[GGA-PBEsol] cubic CoMn2Ge [F-43m], substitutional rhodium impurity at the cobalt site, substituted fraction x = 1/8 (remark: doubtful): density of states N(E) averaged over approximately E_F ± 0.4 eV = 0.742 states/eV per atom, spin polarization P close to the Fermi level = 66.15 %, net spin magnetic moment per cell = 24.01 Bohr magnetons, highest spin magnetic moment among all atomic sites = 2.665 Bohr magnetons
[DFT-LDA] In4AlPAs4 [I-4m2], (100) surface, 8.4 Å film: calculated minimum direct band gap = 0.928 eV
[PBEsol+D3(BJ)] AgHgSCl [Pmma]: m_e* = 0.34 mₑ
[HSE] rhombohedral GaPdO2(11-20) surface [R-3m], 7.3-Å-thick slab: calculated band-gap energy = 0.00 eV
[HSE] monoclinic Al5GaAs4Sb2 [P2], substitutional beryllium impurity at the aluminum site (site 1 of 3), substituted fraction x = 1/10: calculated maximum gap around the Fermi energy = 1.336 eV, calculated HOMO-LUMO energy gap ΔE_HL = 0.000 eV
[GGA-PBEsol] hexagonal AlB2 [P6/mmm], substitutional zinc impurity at the aluminum site, substituted fraction x = 1/8: energy of substitution = 0.79 eV
[r²SCAN] orthorhombic Ga3Sc4Ge [Pmm2], neutral missing scandium atom (next to 5 Ga and 2 Ge), 32 atoms per supercell, pure elements as reference: energy of formation = 3.08 eV
[r2SCAN+rVV10] Ba3ZrRu2O9 [P63/mmc]: ΔE_f = -2.63 eV atom⁻¹
[r²SCAN] FePt2Zn [P4/mmm], Mn substituting for Fe, 1 in 8: energy of substitution = -0.64 eV
[r²SCAN] orthorhombic Sn4AgRu [Fmmm], substitutional germanium impurity at the tin site, substituted fraction x = 1/16: density of states N(E) averaged over approximately E_F ± 0.4 eV = 0.350 states/eV per atom
[r2SCAN+D4] AgC4N3 [Ima2], sheet, 1 layer: m_e* = 2.92 mₑ
[GGA-PBEsol] rhombohedral YLaS2(11-20) surface [R-3m], 3.9-Å-thick slab: surface energy σ = 1.17 J m-2
[r²SCAN] tetragonal Al4Ta2Sc [I4/mmm], substitutional cadmium impurity at the scandium site, substituted fraction x = 1/4: energy of substitution = 2.76 eV
[r²SCAN] orthorhombic SnCdPSb [I212121], substitutional silicon impurity at the tin site, substituted fraction x = 1/8: lattice parameter a = 6.140 Å, b-axis length = 6.276 Å, unit cell dimension c = 12.19 Å, average distance from the dopant site to its 4 nearest neighbors = 2.445 Å, relative change in volume per atom = -1.947 %
[vdW-DF-cx] orthorhombic Cu3BaO4 [Cmmm], substitutional selenium impurity at the copper site (site 2 of 2), substituted fraction x = 1/12 (remark: doubtful: it includes the strain energy of another functional's geometry): energy of substitution = 1.07 eV
[WC] Ti2Ni3Si4 [Cmce], (110) surface, 9.4 Å film: density of states N(E) averaged over approximately E_F ± 0.2 eV = 0.464 states/eV per atom